Computed values

HSE06 ΔSCF on r2SCAN+rVV10 geometries run on amorphous Al₂O₃ with 7.2 F atoms/nm², surface Al atom (bonded to 4 O; 2.7 Å below the surface's top heavy atom) (remark: its lab check passed, but had no case like this; one small patch, and a learned potential made the glass; the surface is metastable, as it has a lower form; its calibration, in a metal, may not carry over) finished: Al 2p3/2 CEBE (vs. vacuum, calibrated to one measured line) = 81.54 eV